Calculated properties

Within r2SCAN, an O atom (bonded to 4 In; 2.22 Å from the defect) at interstitial H (charge +1; as a hydroxyl; nearest metals In at 2.6 Å, Zn at 2.6 Å, In at 2.6 Å, In at 2.6 Å and In at 2.7 Å) in amorphous indium gallium zinc oxide with an atomic ratio of In:Ga:Zn = 5:1:3 (remark: such values missed their lab check; a learned potential made the glass) is found to have a ¹⁷O quadrupole coupling constant (C_Q) of 2.40 MHz and an EFG asymmetry parameter η of 0.82.